PBEsol on HSE06 geometries predicts that the point defect Mo_Hf in monoclinic hafnium dioxide (space group P2_1/c) (charge -3, spin 1/2, about C1 symmetry, nucleus: Hf with 7 O at 1.99 to 2.41 Å and 1 Mo at 2.74 Å, 2.74 Å from the atom with the most spin) (remark: this charge is never the stable one) has a Voronoi spin population of the atom of -0.038 electrons.
r2SCAN on HSE06 geometries predicts that the point defect S_Si in diamond cubic silicon (space group Fd-3m) (charge +1, spin 1/2, about C3v symmetry, nucleus: Si with 4 Si at 2.35 to 2.37 Å, 2.35 Å from the atom with the most spin, mean of 9 alike) has a Voronoi spin population of the atom of 0.007 electrons.
r2SCAN on HSE06 geometries gives P on C's site next to a vacancy of C in 4H-SiC (space group P63mc) (4H polytype, charge +2, spin 1/2, on the quasi-cubic site of C and the quasi-cubic site of C, about C1 symmetry, nucleus: P with 4 Si at 2.16 to 2.21 Å, part of the defect, 3.56 Å from the atom with the most spin) a Voronoi spin population of the atom of 0.005 electrons.
r2SCAN on HSE06 geometries predicts that a nearest-neighbor C_Si–C_Si pair in β-silicon nitride (space group P6_3/m) (charge -1, spin 1/2, about C1 symmetry, nucleus: C with 3 N at 1.29 to 1.47 Å, part of the defect, 3.67 Å from the atom with the most spin) (remark: this charge is never the stable one) has a Voronoi spin population of the atom of 0.034 electrons.